Ge on Si's site near the interface of nitrided SiO2 on the polar faces of 4H-SiC (interface 1 of nitrided SiO2 on Si-face 4H-SiC (0001), 3.2 Å into the 4H-SiC) was studied in HISS (remark: one site in one model; shallow levels aren't counted), where its equilibrium defect charge for any Fermi-level position in the band gap of 4H-SiC equals 0.00 e.